When a neutral P vacancy (site 4 of 4) in InAl4P4Sb (R3m) (40-atom cell, from the pure elements) is calculated with DFT-HSE06 (remark: doubtful: it includes the strain energy of another functional's geometry), the energy of formation is 4.26 eV.

When the CoCu5Al(100) surface (I4mm) (3.9 Å film) is calculated with DFT-HSE06 (remark: doubtful: it includes the strain energy of another functional's geometry), the surface formation energy is 1.49 J m⁻².

We ran DFT-HSE06 on a neutral vacancy on the Rb sublattice (next to 4 As, 2 Cs, 4 Cu and 5 Rb) in ordered Cs0.5Rb1.5CuAs (Pm) (32-atom cell, from the pure elements) (remark: doubtful: it includes the strain energy of another functional's geometry) and found that its energy of formation is 1.17 eV.

We ran DFT-HSE06 on Fr3KBrCl3 (Amm2) and found that its computed band gap Eg is 5.23 eV.

We ran DFT (LDA) on a neutral Au-on-Te antisite in CsAuTeSe2 (C2/c) (30-atom cell) and found that its computed widest gap in the density of states around EF is 0.791 eV and its computed E_gap (HOMO-LUMO) is 0.000 eV.

When Bi substituting for Pd in PdNiGe (P4/nmm) (1 in 8) is calculated with DFT-PBEsol, the N(E) within ~0.4 eV of EF is 0.409 states/eV per atom.

We ran r2SCAN+rVV10 on an Ir-on-Pt substitution (site 2 of 2) in TiAl3-type VPt3 (1 in 24) and found that its N(E) within ~0.4 eV of EF is 0.870 states/eV per atom, its spin polarisation in the vicinity of the Fermi level is 34.93 %, its cell spin magnetic moment is 7.376 Bohr magnetons and its maximum atom-resolved spin moment is 1.313 Bohr magnetons.

When a Re-on-Ge substitution in indium germanate (Fd-3m) (1 in 8) is calculated with DFT-r2SCAN (remark: doubtful: differences from other cells or methods may come from unequal k-meshes, smearings or other settings), the maximum atom-resolved spin moment is 1.642 Bohr magnetons.

When Sc4C2Bi (R-3m) is calculated with DFT-r2SCAN, the ΔHf is -0.71 eV per atom.

When the (010) surface of TiTaMo3 (Fmm2) (9.1 Å film) is calculated with N12, the WF is 4.30 eV.

When a (110)-oriented slab of LaAu2 (about 8 Å thick) is calculated with DFT-HSE06, the WF is 3.32 eV.

When SrRhAs (P63/mmc) is calculated with DFT-r2SCAN, the N(E) within ~0.2 eV of EF is 0.849 states/eV per atom.